DFT results

Q: What does r2SCAN+rVV10 with HSE06 band edges give for orthorhombic SrGd2O4(100) on zircon-type HfSiO4(100) (remark: 4f levels left out)?
A: The valence-band offset (film minus the substrate) is 1.32 eV and the conduction-band offset (film minus the substrate) is -0.88 eV.

Task: estimate the r2SCAN+rVV10 with HSE06 band edges result for tetragonal InGaP2(112) [zincblende (110)] on tetragonal AlGaAs2(112) [zincblende (110)], lattice match 2 (remark: not checked against measurements).
Answer: valence-band offset (film minus the substrate) -0.13 eV and conduction-band offset (film minus the substrate) -0.10 eV